1. Li2ZnSnSe2Te2 (C2), constrained to the Li2CdSnSe2Te2 lattice: DFT-PBEsol softest optical mode frequency at q = 0 (negative if unstable) 55.04 cm^-1
2. LaFeO3 (Imma): DFT-r2SCAN (remark: doubtful) softest optical mode frequency at q = 0 (negative if unstable) 88.67 cm^-1
3. LaLuTa2O8 (C2): r2SCAN+D3(BJ) softest optical mode frequency at q = 0 (negative if unstable) 100.2 cm^-1, mean high-frequency relative permittivity 4.384, orientationally averaged refractive index in the long-wavelength limit 2.094
4. Al4P3Bi (R3m): DFT-PBEsol softest optical mode frequency at q = 0 (negative if unstable) 38.35 cm^-1
5. PtPdCu6 (P4/mmm): MACE-MPA-0 (machine-learned potential) softest optical mode frequency at q = 0 (negative if unstable) 93.95 cm^-1
6. CrRu2Zn (Fm-3m), under an applied pressure of 10 GPa: HISS softest optical mode frequency at q = 0 (negative if unstable) 177.8 cm^-1
7. Y2Sc2AlN5 (Immm): PET-OMat-S (machine-learned potential) softest optical mode frequency at q = 0 (negative if unstable) -246.2 cm^-1
8. ZrTe2 (R-3m), +1% biaxial strain in the (0001) plane, other dimensions held: r2SCAN+D3(BJ) softest optical mode frequency at q = 0 (negative if unstable) 101.9 cm^-1
9. CaSc2ZrO6 (R3), sheared by +3.6% between the [11-20] and [0001] axes: DFT-PBEsol softest optical mode frequency at q = 0 (negative if unstable) 170.1 cm^-1, mean high-frequency relative permittivity 4.559, orientationally averaged refractive index in the long-wavelength limit 2.135
10. ScTaTi2P2 (I4mm): DFT-PBEsol softest optical mode frequency at q = 0 (negative if unstable) 134.2 cm^-1, phonon-limited in-plane resistivity ρab at room temperature 21.23 uOhm cm, 300 K lattice-scattering resistivity along c 287.4 uOhm cm, λe-ph 0.276, mean free path of electrons at room temperature 6.863 nm
11. NbAgCo3Ni (R3m): DFT-r2SCAN softest optical mode frequency at q = 0 (negative if unstable) 121.9 cm^-1
12. LaHg3Al (I4mm): DFT-r2SCAN softest optical mode frequency at q = 0 (negative if unstable) 33.92 cm^-1
13. Ta2CrIr (P4/mmm), under an applied pressure of 16 GPa: DFT-PBEsol softest optical mode frequency at q = 0 (negative if unstable) 119.3 cm^-1
14. ScIn3O6 (R3): DFT-PBEsol softest optical mode frequency at q = 0 (negative if unstable) 130.7 cm^-1, mean high-frequency relative permittivity 4.886, orientationally averaged refractive index in the long-wavelength limit 2.210, ne − no -0.070
15. Ta2MoO8 (Cmm2): DFT-r2SCAN softest optical mode frequency at q = 0 (negative if unstable) -331.9 cm^-1, mean high-frequency relative permittivity 5.434, orientationally averaged refractive index in the long-wavelength limit 2.331
16. AsOF (P21): r2SCAN+D3(BJ) softest optical mode frequency at q = 0 (negative if unstable) 77.17 cm^-1
17. Ga5PAsSb3 (R3m), -1.6% biaxial strain in the (10-10) plane: DFT-PBEsol softest optical mode frequency at q = 0 (negative if unstable) 33.43 cm^-1
18. hexagonal YSi2: PBEsol+U softest optical mode frequency at q = 0 (negative if unstable) 136.8 cm^-1
19. VIr2Rh (P4/mmm), +1% isotropic strain within the (110) plane: BEEF-vdW softest optical mode frequency at q = 0 (negative if unstable) 102.3 cm^-1
20. ZrTi2CuN (P4/mmm): HSEsol+SOC softest optical mode frequency at q = 0 (negative if unstable) 104.7 cm^-1
21. Sr2IrRhN2 (Pmmm): vdW-DF softest optical mode frequency at q = 0 (negative if unstable) 65.72 cm^-1
22. γ-Si3N4, +2% isotropic strain within the (111) plane: MACE-MPA-0 (machine-learned potential) softest optical mode frequency at q = 0 (negative if unstable) 291.7 cm^-1
23. Sr2SeF2 (I4/mmm): DFT-PBEsol softest optical mode frequency at q = 0 (negative if unstable) 90.86 cm^-1, mean high-frequency relative permittivity 4.104, mean κ_lat (T = 300 K) 4.878 W/mK, basal-plane (⊥ c) lattice thermal conductivity at room temperature 5.815 W/mK, lattice thermal conductivity κL along c at room temperature 3.002 W/mK, lattice thermal conductivity (κxx + κyy + κzz)/3 at room temperature with one isotope per element 4.945 W/mK
24. MgCdPt2O6 (R3), constrained to the MgZnPt2O6 lattice: DFT-r2SCAN softest optical mode frequency at q = 0 (negative if unstable) 114.4 cm^-1, mean high-frequency relative permittivity 8.821, orientationally averaged refractive index in the long-wavelength limit 2.970
25. MgLiCuZn (F-43m): DFT-PBEsol softest optical mode frequency at q = 0 (negative if unstable) 96.68 cm^-1
26. B2PAs (Pmc21): DFT-HSE06 softest optical mode frequency at q = 0 (negative if unstable) 146.4 cm^-1
27. SrPd4Ag (F-43m): DFT-PBEsol softest optical mode frequency at q = 0 (negative if unstable) 61.68 cm^-1, λe-ph 0.274, mean free path of electrons at room temperature 6.847 nm
28. Y2ScAl6 (P6/mmm): PET-OMAD-S (machine-learned potential) softest optical mode frequency at q = 0 (negative if unstable) 128.7 cm^-1
29. Ba4Hg (I4/m), constrained to the Ba4Zn lattice: DFT-r2SCAN softest optical mode frequency at q = 0 (negative if unstable) 39.36 cm^-1
30. Ti4CuAg (P4/mmm), constrained to the Ti4AuAg lattice: DFT-HSE06 softest optical mode frequency at q = 0 (negative if unstable) 88.32 cm^-1
31. Ga3BSb4 (P-4m2): DFT-HSE06 softest optical mode frequency at q = 0 (negative if unstable) 51.23 cm^-1
32. Cd3Hg2Se5 (I-4m2), uniaxial strain ε = +1% along [100]: DFT-r2SCAN softest optical mode frequency at q = 0 (negative if unstable) 17.77 cm^-1